{"formula": "Y2Rh5InGa2", "sg": "P4/mbm, No. 127", "xc": "r²SCAN", "formation enthalpy [eV/atom]": -0.84}
{"formula": "Ca7Sn3N2", "sg": "Cmmm, No. 65", "xc": "r²SCAN", "C_abs/V of a small sphere in water (400–700 nm) [μm²/μm³]": 12, "C_abs/V of a small sphere in water (700–1350 nm) [μm²/μm³]": 3.9}